DFT results

With r2SCAN meta-GGA, we obtain for the La_Zr–C_O center in HZO [No. 7] (+1 charge state, polar o-phase, Hf and Zr ordered on alternate (001) planes, O site with O–Hf = 2.13–2.25 Å (×2) and O–Zr = 2.13–2.26 Å (×2)) an O QTAIM charge (single atom, 2.4 Å from the defect centre, lower-valued of 2 site types there) of -1.33 e, a q_Bader(O) for one atom 2.4 Å from the defect center (higher of 2 distinct values at this distance) of -1.20 e, an atoms-in-molecules (AIM) charge of one oxygen atom 2.5 Å from the defect's center of -1.32 e, a mean Bader charge on the 2 O atoms in the lower-valued of 2 groups at 2.7 Å from the defect centre of -1.33 e, a q_Bader(O) for one atom 2.7 Å from the defect center (higher of 2 distinct values at this distance) of -1.23 e and an atoms-in-molecules (AIM) charge of one hafnium atom 2.7 Å from the defect's center of 2.52 e.
With DFT (PBEsol), we obtain for the band of the C-C stretch of CH bonded to two C and Hf (the lower in wavenumber of 2 such; 2 modes per cell) at the reacting site before the step O-Hf(C5H5)2Cl* + H2O → O-Hf(C5H5)2(OH)* + HCl (earlier: HfCp2Cl2 binds at O-H and loses Cl as HCl) on SiO2(101) (α-cristobalite, 4.9 single silanols/nm²) (in-plane cell area of 1.6 nm²) (remark: such values missed their lab check in r2SCAN+rVV10) an intensity-weighted mean harmonic frequency of 1139 cm^-1.
With HSE06 hybrid DFT, we obtain for interstitial Pt in wurtzite InN [P63mc] (remark: an unsure finite-size correction; a lower state may be missing; spin-orbit coupling matters here, and is left out; less sure for a partly filled d or f shell; this method missed its lab check) an E(+2/+1) - E_VBM of 0.31 eV and an E_CBM - E(+2/+1) of 0.37 eV.
Calculations on Sn on Hf's site next to Ti on Hf's site in monoclinic HfO2 [P21/c] (charge -1, spin 1/2, about C1 symmetry, nucleus: Sn with 6 O at 2.02 to 2.20 Å, part of the defect, 3.18 Å from the atom with the most spin) with HSE06 hybrid DFT yield a net unpaired spin inside the atomic Voronoi polyhedron of 0.004 electrons and a Ns↑ − Ns↓ in the atom's PAW sphere of 0.005 electrons.
With LDA on PBEsol geometries, we obtain for randomly placed Si atoms on Ca sites in CaSi [Cmcm] (6.2 per 100 lattice sites, or 12% of the Ca sites) (remark: many defects may have changed form on relaxing) a Fermi-level DOS per atom of 0.38 states/(eV atom).
Calculations on an O atom (neighbours In at 2.07 Å (which has 4 O), In at 2.15 Å (6 O), In at 2.24 Å (6 O), In at 2.30 Å (6 O)) in a-InZnO (In:Zn = 2:1) (quenched, defect-free, sample ID 3, 1 eV broadening applied, energy calibrant: measured ZnO peak) with LAK with a full core hole on r²SCAN geometries (remark: such values missed their lab check; a learned potential made the glass) yield a X-ray absorption onset E_onset at the O K edge (0.25 Mb criterion) of 531.34 eV, an E_centroid (O K-edge XAS, 528–548 eV) of 538.29 eV, an O K-edge XANES peak energy (peak 1 of 3) of 534.0 eV, an O K-edge XAS peak position (peak 2 of 3) of 538.8 eV and an energy position of peak 3 of 3 in the O K-edge absorption spectrum of 540.9 eV.
Calculations on the P_O defect in c-indium oxide (charge +2, spin 1/2, about C1 symmetry, nucleus: In with 5 O at 2.09 to 2.22 Å and 1 P at 2.64 Å, 2.64 Å from the atom with the most spin) with DD-PBE0 on HSE06 geometries (remark: this charge is never the stable one; the isotropic part lacks core polarization) yield an isotropic part of the ¹¹⁵In hyperfine interaction of 44.9 MHz and a ¹¹⁵In anisotropic HF coupling A_aniso (A∥ = A_iso + 2A_aniso) of 14.5 MHz.
Calculations on H2Se adsorbate on a clean TiSi2(001) substrate (C54 phase) (coverage 0.64 per nm², reacted: split into SeH (on Si and Ti) and H (on Si and Ti), 1 Se-H bond opened) with RPBE (remark: not checked against measurements; the thin slab distorts; the surface is metastable, as it has a lower form; other products may be lower) yield a reactive adsorption energy from the gas (negative if exothermic) of -1.35 eV.
With r²SCAN+rVV10, we obtain for an adjacent Zr-on-Mo and O-on-S substitution pair in suspended monolayer 2H-MoS2 (remark: such values missed their lab check) an E(+1/0) - E_VBM of -0.26 eV, an E_CBM - E(+1/0) of 2.02 eV, a (+1/0) charge transition level relative to the vacuum level of -6.42 eV, an E(0/−1) - E_VBM of 0.78 eV, an E_CBM - E(0/−1) of 0.99 eV and a (0/-1) charge transition level relative to the vacuum level of -5.38 eV.
With LAK with a full core hole on r²SCAN geometries, we obtain for an O atom (neighbours Ga at 1.91 Å (which has 4 O), In at 2.12 Å (5 O), In at 2.21 Å (5 O), In at 2.31 Å (6 O); 2.32 Å from the defect) at an O vacancy (charge 0; the missing O was bonded to 4 In; nearest metals In at 1.7 Å, In at 1.9 Å, In at 2.3 Å, In at 2.4 Å and Ga at 3.5 Å) in a-InGaO (In:Ga = 2:1) (remark: such values missed their lab check; a learned potential made the glass; it may ionize in a larger cell) a defect-induced shift of the same atom's O K-edge onset of -0.86 eV and an O K-edge XANES centroid shift (same atom, with defect minus without) of -0.17 eV.
Calculations on InP (F-43m) at a substitutional Ca doping level of 3.1×10²⁰ cm⁻³ (In-site dopant fraction x = 1.56%) (ordered neutral dopants, r2SCAN+rVV10 lattice parameters of the pristine host, spin-orbit coupling neglected) with TASK on r²SCAN geometries (remark: the same calculation in HSE06 missed its lab check) yield an increase in the optical gap ΔEg,opt of 0.214 eV, a free-hole optical mass m_opt of 0.569 mₑ and an ωp (unscreened) of 0.862 eV.
Calculations on the reaction Pt(MeCp)(CH3)* → Pt(CH3)* + (MeCp)* on Pt(111) with harmonic transition-state theory on rev-vdW-DF2 (remark: this method missed its lab check on barriers; an adsorbate's ring lies on the surface, and has nearly left its metal) yield a log10 k_fwd (s⁻¹) at 200 °C of 8.3, a log10 k_fwd (s⁻¹) at 300 °C of 9.2 and a log10 k_fwd (s⁻¹) at 400 °C of 9.9.